Q: What does r²SCAN on HSE06 geometries give for the C_B–Vac_B pair in c-BN (net charge -1, electron spin 1/2, roughly Cs local symmetry)?
A: The spin population summed over all B atoms is -0.02 electrons, the spin population summed over all C atoms is 0.00 electrons and the spin population summed over all N atoms is 1.02 electrons.